Simulation summary

## Al2PAs(11-20) surface [R3m, rhombohedral], 7.9 Å film
LAK results
remark: doubtful: it includes the strain energy of another functional's geometry
surface energy: 0.95 J/m²